{"compound": "alpha-quartz SiO2", "space_group": "P3221", "system": "S on O's site next to interstitial H, net spin 1 μB at charge +2 and 0 μB at charge +1, in a metastable form at charge +1", "method": "r2SCAN meta-GGA", "remark": "the same atoms are lower as another defect; the pair isn't bound at some charges; one charge would lose its carrier to a band; from an extrapolated curve; such values missed their lab check", "relaxation energy in charge state +2, from the equilibrium geometry of charge state +1 [eV]": 0.85, "dimensionless Huang–Rhys coupling constant S for the defect relaxing in charge state +2 from its charge +1 geometry": 22}
{"compound": "MgO", "system": "Sc-on-Mg substitution (Sc(Mg)), μ_tot(q = +1) = 0 μB, μ_tot(q = 0) = 1 μB", "method": "HSE06 hybrid DFT", "remark": "such values missed their lab check", "relaxation energy in charge state +1, from the equilibrium geometry of charge state 0 [eV]": 1.30, "dimensionless Huang–Rhys coupling constant S for the defect relaxing in charge state +1 from its charge 0 geometry": 16, "ħΩ (charge +1, +1/0 configuration coordinate) [meV]": 76, "ħΩ (charge 0, +1/0 configuration coordinate) [meV]": 75, "full width at half maximum of the emission band at 0 K for hole capture at charge 0 [eV]": 0.75}
{"compound": "β-Si3N4", "space_group": "P63/m", "system": "Mg on Si's site next to Ti on Si's site, net spin 0 μB at charge 0 and 1 μB at charge -1, in a metastable form at charge -1", "method": "DD-r²SCAN", "remark": "such values missed their lab check", "relaxation energy in charge state -1, from the equilibrium geometry of charge state 0 [eV]": 3.41}
{"compound": "4H-SiC", "space_group": "P6_3mc", "system": "O–C complex (O(i)–C(i)), μ_tot(q = +1) = 1 μB, μ_tot(q = 0) = 0 μB", "method": "DD-r²SCAN", "remark": "such values missed their lab check", "relaxation energy in charge state +1, from the equilibrium geometry of charge state 0 [eV]": 0.93, "dimensionless Huang–Rhys coupling constant S for the defect relaxing in charge state +1 from its charge 0 geometry": 22, "ħΩ (charge +1, +1/0 configuration coordinate) [meV]": 40, "relaxation energy in charge state 0, from the equilibrium geometry of charge state +1 [eV]": 0.65, "dimensionless Huang–Rhys coupling constant S for the defect relaxing in charge state 0 from its charge +1 geometry": 11, "ħΩ (charge 0, +1/0 configuration coordinate) [meV]": 53}
{"compound": "orthorhombic HfO2", "space_group": "Pca2_1", "system": "O self-interstitial (O(i)), μ_tot(q = -1) = 1 μB, μ_tot(q = -2) = 0 μB", "method": "DD-r²SCAN", "remark": "one charge is never the lowest (negative U); such values missed their lab check", "relaxation energy in charge state -1, from the equilibrium geometry of charge state -2 [eV]": 1.52, "dimensionless Huang–Rhys coupling constant S for the defect relaxing in charge state -1 from its charge -2 geometry": 46, "ħΩ (charge -1, -1/-2 configuration coordinate) [meV]": 29, "relaxation energy in charge state -2, from the equilibrium geometry of charge state -1 [eV]": 1.90, "dimensionless Huang–Rhys coupling constant S for the defect relaxing in charge state -2 from its charge -1 geometry": 52, "ħΩ (charge -2, -1/-2 configuration coordinate) [meV]": 33}